Calculated properties

According to r2SCAN-D4//PBE0-D3(BJ), the gas-phase reaction Hf(N(CH3)2)3Cp → Hf(N(CH3)2)3 + Cp (remark: not checked against measurements) has an enthalpy change for the reaction at 298 K of 395.7 kJ mol⁻¹. At the PBE0-D3(BJ) level, the gas-phase reaction Pt(MeCp)Me3 + SiH4 → Pt(MeCp)HMe2 + SiH3Me (remark: not checked against measurements) shows a ΔH(298 K) of reaction of -57.0 kJ mol⁻¹ and a ΔS_rxn at 298 K and 1 bar of 16 J/(mol K). According to PBE0-D3(BJ)//ωB97X-D3(BJ), the gas-phase abstraction Ni(tmeda)Cl2 + CH3 → Ni(CH3N(CH3)CH2CHN(CH3)CH3)Cl2 + CH4 (tmeda: tetramethylethylenediamine) (remark: the same calculation in ωB97M-V missed its lab check on transition metals' reaction enthalpies; spin-contaminated) has a molar reaction enthalpy ΔrH at T = 298 K of -77.6 kJ mol⁻¹. According to CCSD(T)//ωB97X-D3(BJ), the exchange reaction MoO2Cl2(g) + AlH(CH3)2(g) → MoH(O)2Cl(g) + Al(CH3)2Cl(g) (remark: not checked against measurements) has a molar reaction enthalpy ΔrH at T = 298 K of -44.4 kJ mol⁻¹. At the CCSD(T)//PBE0-D3(BJ) level, the gas-phase reaction Rh(C5Me5)(CO)2 + NH3 → Rh(NH2)(CO)2 + C5Me5H (remark: not checked against measurements) shows a ΔH(298 K) of reaction of 198.1 kJ mol⁻¹. At the r2SCAN-D4//ωB97X-D3(BJ) level, the gas-phase ligand exchange Si(CH3)4 + AlH3 → SiH(CH3)3 + AlH2(CH3) (remark: not checked against measurements) shows a molar reaction enthalpy ΔrH at T = 298 K of 0.0 kJ mol⁻¹. According to PBE0-D3(BJ), the gas-phase reaction Pt(PF3)4 → Pt(PF3)3 + PF3 (remark: not checked against measurements) has an enthalpy change for the reaction at 298 K of 123.1 kJ mol⁻¹ and a ΔS_rxn (298 K, 1 bar) of 226 J/(mol K). According to ωB97M-V//PBE0-D3(BJ), the gas-phase reaction Bi(OiPr)3 + H2O → Bi(OH)(OiPr)2 + iPrOH (remark: not checked against measurements) has a ΔH(298 K) of reaction of 6.6 kJ mol⁻¹, a Gibbs energy change on reaction at 298 K and 1 bar of -10 kJ mol⁻¹, a Gibbs energy change on reaction at 500 K and 1 bar of -23 kJ mol⁻¹ and a Gibbs energy change on reaction at 700 K and 1 bar of -37 kJ mol⁻¹.